First-principles data

Within r2SCAN, MoTa$_2$O$_8$ in Cmm2, No. 35 (+0.8% (100) biaxial strain) is found to have a lattice constant a of 3.774 Å, a lattice parameter b of 20.81 Å, a lattice constant c of 3.927 Å, a crystallographic density D$_x$ of 6.308 g/cm^3, an average distance from each atom to its closest neighbor of 1.873 Å and a minimum distance from O to its nearest neighbors of 1.715 Å. C$_4$H$_6$N$_2$Se$_4$ in P$\bar{1}$, No. 2 (at p = 1 GPa) was studied in rVV10, where its electron band mass equals 0.84 mₑ. Within HSE06, Cd2Zn4S5Te in P3 (on the lattice of Mg2Zn4S5Te) is found to have a calculated E$_g$^dir of 2.821 eV. When unstrained AlMnGe (Cu2Sb type, P4/nmm) is measured, the ordered moment is 1.7 μB (for Mn, M(I) site). C38-type AlMnGe (-2.25% (001) biaxial strain) was studied in r2SCAN, where its DOS near E$_F$ (about ±0.2 eV) equals 0.297 states/eV per atom, its spin polarisation near the Fermi level equals 31.11 % and its maximum local spin moment equals 2.263 μ_B. WYO$_4$ in I4$_1$/a, No. 88 (at p = 12 GPa) was studied in optB88-vdW, where its DOS near E$_F$ (about ±0.4 eV) equals 0.627 states/eV per atom. CdBeO$_2$ in I$\bar{4}$2d, No. 122 was studied in HSE06, where its heat of formation equals -1.9 eV/atom. Pt3ZrTeSe7 in P3m1 (at 0.5 GPa) was studied in GFN1-xTB (tight binding) (remark: doubtful: it relaxed to a cell whose proportions differ from the given one's by over 8%), where its DOS near E$_F$ (about ±0.4 eV) equals 0.692 states/eV per atom. AuSr$_2$O$_2$I in R$\bar{3}$m, No. 166 was studied in GW (G0W0@r²SCAN), where its calculated E$_g$^dir equals 3.860 eV. Within PBEsol, BaAg2SnSi in I4mm is found to have a heat of formation of -0.4 eV/atom. AsCl$_5$ in P2$_1$/c, No. 14 was studied in rVV10 (remark: doubtful), where its hole effective mass (harmonic mean over directions) equals 3.096 mₑ. Within PBEsol, RhTa$_5$ in Cmmm, No. 65 is found to have a DOS near E$_F$ (about ±0.2 eV) of 0.717 states/eV per atom, a Voigt–Reuss–Hill shear modulus of 78.93 GPa, a Hill Young's modulus E$_H$ of 212.2 GPa, a polycrystalline Poisson's ratio ν (Hill average) of 0.344, an aggregate compressional wave velocity V$_P$ of 4.481 km/s and a polycrystalline transverse sound velocity of 2.184 km/s. Within PBEsol, Sn$_4$Rh in P3$_1$21, No. 152 (at p = 1.5 GPa) is found to have a DOS near E$_F$ (about ±0.4 eV) of 0.329 states/eV per atom. Within PBEsol, Al$_2$GaIn$_2$N$_5$ in I$\bar{4}$m2, No. 119 is found to have a volume of 12 Å3/atom. Within HSE06, GaAl6BN8 in P3m1 is found to have a volume of 10 Å3/atom. Sr$_4$SbAsBr$_2$ in I$\bar{4}$m2, No. 119 was studied in r2SCAN, where its B$_0$ equals 28 GPa. Sb$_3$Se$_4$ in P6$_3$/m, No. 176 was studied in PET-OMAD-S (machine-learned potential), where its heat of formation equals -0.1 eV/atom. SiCl$_4$ in I$\bar{4}$3m, No. 217 (at p = 1 GPa) was studied in PBEsol+D3(BJ), where its volume equals 27 Å3/atom. Within HSE06, KRbCd2Rh2Cl12 in C2 is found to have a calculated E$_g$^dir of 3.655 eV. Nb3GaC2 in P63/mmc was studied in r2SCAN, where its DOS near E$_F$ (about ±0.4 eV) equals 0.303 states/eV per atom. Nb$_5$ZrC$_4$ in P3m1, No. 156 was studied in r2SCAN, where its heat of formation equals -0.5 eV/atom. Within PBEsol, Sn$_2$Hg$_2$Sr$_3$ in Immm, No. 71 (in the Sr$_3$Zn$_2$Sn$_2$ lattice) is found to have a DOS near E$_F$ (about ±0.2 eV) of 0.495 states/eV per atom. Within SevenNet-l3i5 (machine-learned potential), NbSb$_6$O$_{12}$ in R$\bar{3}$, No. 148 is found to have a B$_0$ of 23 GPa. Within r2SCAN, CClF3 in Cmc21 (at 3 GPa) is found to have an electron band mass of 2.23 mₑ. PdAs$_2$O$_6$ in P$\bar{3}$1m, No. 162 (-1% (10$\bar{1}$0) biaxial strain) was studied in AM05, where its calculated band gap E$_g$ equals 0.0 eV.